First-principles data

[B3LYP-D4/C-PCM] third transition state in the aqueous cleavage of the Zr-O bond of Zr(OH)2F-OZr(OH)3 (a cluster model of ZrO2) by HF with H3O⁺, 3 further explicit waters, etchant at 1 mol/L, its parts already together, a path on which the metal first binds the new group; at this point: 2 H transfers: Zr-O distance (bond to the leaving group) = 2.282 Å, magnitude of the imaginary frequency = 564 cm-1
[RPBE-D3//r²SCAN+rVV10] SiH2Cl2 on Si(100)-(2×1) where every dimer carries one NH2 on one atom and one H on the other, the NH2 always on the same side of the row, coverage 0.85 per nm², intact (remark: not checked against measurements; at best metastable, as a reacted form is lower in r2SCAN+rVV10): adsorption energy (negative if bound) = -0.42 eV